Computed values

compound & space group & case & functional & remark & ionization potential (IP) [eV] & experiment \\
\hline
ordered Hf$_{0.25}$Zr$_{0.5}$Ti$_{0.25}$Se$_{2}$ & P2/m & ultrathin sheet, 2-layer stack & LDA & - & 5.76 & - \\
Bi1 Sb1 Se2 Te1 & R3m & ultrathin sheet, 1 ML & HSE06 & doubtful & 5.92 & - \\
orthorhombic tridymite (SiO2) & C2221 & (110) surface, 4.4 Å film & PBE & - & 8.32 & SiO2 (amorphous): ionisation energy 9.4 eV \\
BaTeO3 & P21/m & (001) surface, 6.8 Å film & LDA & - & 5.37 & - \\
MgZnO2 & R-3m & (11-20) surface, 6.0 Å film & PBE & - & 4.94 & - \\
GaAlAs2 & Pmn21 & (100) surface, 8.1 Å film & PBE & - & 5.36 & - \\
Si2 Sn1 & I$\bar{4}$m2 & (100) slab, H-terminated 8.2 Å slab & r2SCAN & - & 4.62 & - \\
ordered Sn$_{0.5}$Ge$_{0.5}$Se & P2$_{1}$/m & ultrathin sheet, 2-layer stack & HSE06@PBE & - & 4.93 & - \\
beta-TaNO & P21/c & (001) surface, 10.3 Å film & rVV10 & - & 7.10 & - \\
ZnSnAsSb & R3m & (11-20) surface, 4.3 Å film & r2SCAN+SOC & - & 5.05 & - \\
W2MoS6 & Cm & sheet, 3 layers & rev-vdW-DF2 & doubtful & 5.54 & - \\
ordered In$_{0.5}$Al$_{0.5}$N & Pmc2$_{1}$ & (010) slab, 17.4 Å slab & PBE & - & 5.06 & - \\
Sb2 Sn1 Te4 & - & ultrathin sheet & PBEsol & - & 4.89 & - \\
Mo1 Te2 & - & neutral tellurium antisite on the molybdenum site in a sheet, supercell of 36 atoms & PBEsol & - & 4.65 & - \\
ordered In$_{0.6}$Ga$_{0.4}$P$_{0.6}$As$_{0.4}$ & R3m & (11$\bar{2}$0) slab, 4.1 Å slab & r2SCAN & - & 5.56 & - \\
CuPt-type In$_{0.5}$Al$_{0.5}$P & - & (11$\bar{2}$0) slab, 4.0 Å slab & rVV10 & - & 5.82 & - \\
Si & - & (001) slab, H-terminated 5.4 Å slab & WC & - & 5.37 & - \\
tetragonal AgInSe$_{2}$ & - & (110) slab, 10.7 Å slab & PBEsol+D3(BJ)-ATM & - & 5.60 & - \\
Br3 Cr1 & - & ultrathin sheet & PBE & - & 6.15 & - \\
cubic AlN & F$\bar{4}$3m & (110) slab, 6.2 Å slab & PBE0@PBE & - & 7.07 & AlN (P63mc): ionisation energy 9.5 eV (air-exposed epitaxial film, unchanged after sputter and anneal, synchrotron ARUPS) \\
S1 Se1 W1 & P$\bar{3}$m1 & ultrathin sheet, 4-layer stack & HSE06@PBE & - & 4.62 & - \\
Na3AsS4 & I-43m & (001) surface, 17.5 Å film & PBEsol & - & 5.93 & - \\
Mg2ZnO3 & P-3m1 & (11-20) surface, 7.5 Å film & PBEsol & - & 4.68 & - \\
ordered Hf$_{0.5}$Zr$_{0.5}$NCl & R3m & ultrathin sheet, 3-layer stack & r2SCAN+rVV10 & doubtful & 6.85 & - \\